Calculated properties

## CuSO3F (Pbca, #61)
HSE06+D3 results
energy of formation: -1.22 eV/atom

## LiGeSeS (P-1)
HSE results
energy of formation: -0.74 eV/atom

## Cu3TaSeS3 (R3m, #160)
r²SCAN results
energy of formation: -0.70 eV/atom

## Mg3Pt5B (P-62m, #189)
r²SCAN results
energy of formation: -0.72 eV/atom

## BaZrO2Te (P4mm)
r²SCAN results
energy of formation: -2.76 eV/atom

## PbBi2O6 (P-31m)
r²SCAN results
energy of formation: -0.99 eV/atom

## tungsten trioxide (P6/m, #175)
r²SCAN+U results
energy of formation: -2.19 eV/atom
measured: WO3 (P21/c): formation enthalpy = -836.8 kJ/mol (298 K, summed from stepwise oxidation enthalpies)

## CuZn23Mo7TcN32 (P1, #1)
r²SCANh results
energy of formation: -0.31 eV/atom

## Lu15TaW7TcO48 (P1, #1)
r²SCAN results
energy of formation: -3.22 eV/atom

## RaSi3O7 (P21, #4)
HSE results
energy of formation: -2.98 eV/atom

## LiAl3As2S2 (Pmc21, #26)
r²SCAN+rVV10 results
energy of formation: -1.01 eV/atom

## Pd2SbAs2P (Pca21, #29)
r²SCAN results
energy of formation: -0.30 eV/atom

## Sn7Ge24MoSbTe31 (R3m)
r²SCAN+rVV10 results
energy of formation: -0.06 eV/atom

## MgSnO2(OH)2 (P42/m, #84)
r²SCAN results
energy of formation: -1.83 eV/atom

## CeNb3O9 (Pmma)
r²SCAN results
energy of formation: -3.10 eV/atom

## BN (P-6m2)
r²SCAN results
energy of formation: -1.38 eV/atom
measured: BN (phase not stated): formation enthalpy = -251 kJ/mol (298 K, fluorine bomb calorimetry)

## NaLi4CuAs2 (P63mc, #186)
r²SCAN results
energy of formation: -0.63 eV/atom

## LiLaPd6B (F-43m, #216)
GGA-PBEsol results
energy of formation: -0.61 eV/atom

## PdPt2Sn3S3 (Pca21, #29)
r²SCAN+rVV10 results
energy of formation: -0.64 eV/atom

## ordered In0.75Ga0.25N (I-42m, #121)
r²SCAN results
energy of formation: -0.20 eV/atom

## actinium phosphide (P63/mmc, #194)
r²SCAN results
energy of formation: -1.54 eV/atom

## MgGa2SiAs4 (I-42m)
HSE results
energy of formation: -0.41 eV/atom

## chalcopyrite copper indium telluride
r²SCAN+rVV10 results
energy of formation: -0.33 eV/atom
measured: formation enthalpy = -107.1 kJ/mol

## Hf2Ti6WN9 (R3m, #160)
r²SCAN results
energy of formation: -1.70 eV/atom

## La6O8(O2) (C2/m, #12)
r²SCAN results
energy of formation: -3.46 eV/atom

## Lu4HfGe3O14 (R-3m, #166)
r²SCAN results
energy of formation: -3.06 eV/atom

## K2CdO2 (Pbcn)
r²SCAN+rVV10 results
energy of formation: -1.34 eV/atom

## MgNi26Pd2In8Ga3N8 (Pm, #6)
r²SCAN results
energy of formation: -0.15 eV/atom

## Li2H4TeO6 (P1, #1)
r²SCAN+D4 results
energy of formation: -1.41 eV/atom

## PtSnSb (P213)
r²SCAN results
energy of formation: -0.41 eV/atom

## magnesium metasilicate (P-1, #2)
r²SCAN results
energy of formation: -2.96 eV/atom
measured: MgSiO3 (enstatite, Pbca): formation enthalpy = -3.2063 eV/atom (298 K)

## copper(II) nitrate (R-3, #148)
r²SCAN+U+rVV10 results
energy of formation: -0.44 eV/atom
measured: Cu(NO3)2 (orthorhombic): formation enthalpy = -302.9 kJ/mol